the transition state of the gas-phase protolysis WHCl4 + H2 → WH2Cl3 + HCl (doublet path) was studied in ωB97X-V, where its imag. freq. (abs. value) equals 787 1/cm, its length of the extra tungsten-hydrogen bond connecting the two reaction partners equals 1.99 Å, its Mayer bond order (MBO) of the additional W–H bond linking the reactants equals 0.21, its q$_{Hirshfeld}$ (first reactant fragment) equals -0.08 e and its total spin population on the atoms of the first reactant equals 0.99.
Within ωB97X-D3(BJ), the transition state of the gas-phase protolysis MoCp2Cl2 + CH3OH → Mo(CH3O)CpCl2 + CpH (singlet path) (remark: spin-contaminated) is found to have an imag. freq. (abs. value) of 989 1/cm, a q$_{Hirshfeld}$ (first reactant fragment) of 0.02 e and a magnitude of the net spin population on the first reactant's atoms of 0.01.
the TS of the addition reaction RuOF$_{4}$(g) + SiH$_{2}$Cl$_{2}$(g) → Ru(SiH$_{2}$ClO)ClF$_{4}$(g) (singlet path) was studied in ωB97X-D3(BJ) (remark: spin-contaminated), where its imag. freq. (abs. value) equals 201 1/cm, its q$_{Hirshfeld}$ (first reactant fragment) equals -0.09 e and its magnitude of the net spin population on the first reactant's atoms equals 0.01.
Within ωB97X-D3(BJ), the transition state of the gas-phase protolysis Rh(EtCp)(chd) + HBr → Rh(chd)Br + EtCpH (singlet path; EtCpH: 1-ethylcyclopentadiene, chd: 1,3-cyclohexadiene) is found to have an imag. freq. (abs. value) of 363 1/cm and a q$_{Hirshfeld}$ (first reactant fragment) of 0.46 e.
the saddle point for the gas-phase SiH$_{3}$N(CH$_{3}$)$_{2}$ + PH$_{3}$ → PH$_{2}$SiH$_{3}$ + HN(CH$_{3}$)$_{2}$ protonolysis reaction (singlet path) was studied in ωB97X-D3(BJ), where its imag. freq. (abs. value) equals 280 1/cm and its q$_{Hirshfeld}$ (first reactant fragment) equals 0.34 e.
Within ωB97X-D3(BJ), the saddle point for the gas-phase BBrI$_{2}$ + HI → BI$_{3}$ + HBr protonolysis reaction (singlet path) is found to have an imag. freq. (abs. value) of 892 1/cm, a length of the extra bromine-iodine bond connecting the two reaction partners of 3.26 Å, a Mayer bond order (MBO) of the additional Br–I bond linking the reactants of 0.13 and a q$_{Hirshfeld}$ (first reactant fragment) of -0.16 e.
Within ωB97X-D3(BJ), the transition state of the gas-phase ligand exchange ZrH2Cl2 + SiH4 → ZrH3Cl + SiH3Cl (singlet path) is found to have an imag. freq. (abs. value) of 242 1/cm, a length of the extra zirconium-silicon bond connecting the two reaction partners of 2.78 Å, a Mayer bond order (MBO) of the additional Zr–Si bond linking the reactants of 0.35, a length of the extra zirconium-hydrogen bond connecting the two reaction partners of 2.26 Å, a Mayer bond order (MBO) of the additional Zr–H bond linking the reactants of 0.18 and a q$_{Hirshfeld}$ (first reactant fragment) of -0.06 e.
Within ωB97X-D3(BJ), the saddle point for the gas-phase Mo(CH$_{2}$CHCH$_{2}$)$_{4}$ + HCl → Mo(CH$_{2}$CHCH$_{2}$)$_{3}$Cl + CH$_{3}$CHCH$_{2}$ protonolysis reaction (singlet path, step 2 of 2) is found to have an imag. freq. (abs. value) of 94 1/cm, a hydrogen–chlorine interatomic distance (shorter additional reactant–reactant bond) of 2.21 Å, a Mayer bond order of the shorter additional H-Cl bond between the two reactants of 0.17, a H···Cl separation in the longer of the additional bonds joining the reactants of 2.28 Å, a bond order (Mayer) of the longer extra hydrogen–chlorine bond joining the two reactants of 0.15 and a q$_{Hirshfeld}$ (first reactant fragment) of 0.54 e.
the saddle point for gas-phase formation of CH$_{3}$GeH$_{2}$Si(CH$_{3}$)$_{2}$CH$_{3}$ from Si(CH$_{3}$)$_{4}$ and GeH$_{2}$ by insertion (singlet path) was studied in ωB97X-D3(BJ), where its imag. freq. (abs. value) equals 328 1/cm and its q$_{Hirshfeld}$ (first reactant fragment) equals 0.07 e.